Calculated properties

formula, symmetry, method, calculated bandgap [eV], measured
CaCl2-type CaBr2, Pnnm, PBE0@PBE, 6.76, -
Al3P2Sb, I-4m2, WC, 0.91, -
TaMo3, Cmmm, AM05, 0.00, -
NaI (sodium iodide), "Fm3̄m, cubic", HSE06@PBE, 4.65, band gap = 5.9 eV